Computed values

Formula, Symmetry, System, Functional, Remark, Result
rhombohedral CrWO3, "R-3c, #167", -, SCAN, -, electronic density of states near the Fermi level (within about 0.2 eV) 0.589 states/eV per atom; spin polarization around the Fermi energy 17.28 %; largest local spin magnetic moment μ_spin 4.074 μ_B
rhombohedral ReF6, "R-3, #148", pressure: 2 GPa, rVV10, -, electronic density of states near the Fermi level (within about 0.2 eV) 0.987 states/eV per atom; spin polarization around the Fermi energy 99.94 %; largest local spin magnetic moment μ_spin 0.544 μ_B
tetragonal Np2Rh2In, "P4/mbm, #127", -, DFT-HSE06, -, electronic density of states near the Fermi level (within about 0.2 eV) 0.509 states/eV per atom; spin polarization around the Fermi energy 13.89 %; largest local spin magnetic moment μ_spin 3.153 μ_B
B2 TiRu, "Pm-3m, #221", "+1.5% [111] uniaxial strain, lateral dimensions fixed", DFT-HSE06, "doubtful: the run may have ended in a false, metastable or unconverged electronic or spin state", electronic density of states near the Fermi level (within about 0.2 eV) 0.146 states/eV per atom
monoclinic BaPd2As2, "C2/m, #12", pressure: 3 GPa, HSEsol, doubtful, electronic density of states near the Fermi level (within about 0.2 eV) 0.342 states/eV per atom
Ti2TaRu3, Cmmm, -, DFT (LDA), -, electronic density of states near the Fermi level (within about 0.2 eV) 0.700 states/eV per atom
tetragonal Hf5RhRu4, "P4/mmm, #123", -2% biaxial strain parallel to (001), DFT-r2SCAN, doubtful, electronic density of states near the Fermi level (within about 0.2 eV) 0.402 states/eV per atom; energy relative to the unstrained structure 18.63 meV atom⁻¹
trigonal HfTi5C4, "P3m1, #156", -, rev-vdW-DF2, -, electronic density of states near the Fermi level (within about 0.2 eV) 0.329 states/eV per atom
A15 Cr3Ir, -, -1.5% biaxial strain parallel to (001), mBEEF, -, electronic density of states near the Fermi level (within about 0.2 eV) 1.344 states/eV per atom; energy relative to the unstrained structure 9.406 meV atom⁻¹; average in-plane stress (tensile positive) -8.769 GPa
cubic SrMoS3, "Pm-3m, #221", pressure: 3 GPa, DFT (LDA), -, electronic density of states near the Fermi level (within about 0.2 eV) 0.473 states/eV per atom
orthorhombic V3C, "Cmcm, #63", -, AM05, -, electronic density of states near the Fermi level (within about 0.2 eV) 0.532 states/eV per atom
NbRuCoTi, F-43m, -, DFT-HSE06, not the ground state, electronic density of states near the Fermi level (within about 0.2 eV) 0.275 states/eV per atom; spin polarization around the Fermi energy 11.75 %; largest local spin magnetic moment μ_spin 1.830 μ_B